The H–La complex (H_i–La_Hf) in baddeleyite-type hafnium oxide (total magnetic moment 1 μB for q = +1 and 0 μB for q = 0, metastable configuration at q = 0) was studied in HSE06 hybrid DFT (remark: the host also self-traps holes; from an extrapolated curve; such barriers missed their lab check, and real ones can be far lower), where its classical barrier for hole capture at charge state 0 (configuration-coordinate diagram) equals 0.07 eV and its Marcus-theory energy barrier to hole capture, initial charge 0 equals 0.10 eV.